DFT results

Sr2ZnAsP (space group No. 11) was studied in r2SCAN+rVV10, where its enthalpy of formation equals -1.1 eV per atom.
Within DFT-r2SCAN, Y4N2S3 (space group No. 15) is found to have a Bader volume averaged over Y sites of 14.5 Å^3, a Bader volume averaged over N sites of 17.1 Å^3 and a Bader volume averaged over S sites of 29.0 Å^3.
Sc2Ni12As7 (space group No. 174) was studied in DFT-r2SCAN, where its plasma frequency equals 1.77 eV, its RMS Fermi velocity equals 1.65 ×10⁵ m/s, its product of resistivity and mean free path equals 29.2 ×10⁻¹⁶ Ω m², its lowest plasma frequency ω_p equals 1.13 eV, its maximum plasma energy ħω_p equals 2.62 eV and its product of bulk resistivity and mean free path (ρ_0λ) along the optimal axis equals 14.7 ×10⁻¹⁶ Ω m².
Within DFT-r2SCAN, HfCoIrGa (space group No. 216) is found to have an unscreened free-carrier plasma energy ħω_p of 3.48 eV, an energy of the lowest plasmon mode of 16.33 eV, a solar-weighted absorptance of an optically thick sample of 54 %, a fraction of daylight transmitted by a 10-nm-thick film of 30 % and a ⟨ε_2^inter⟩ (800–2500 nm) of 19.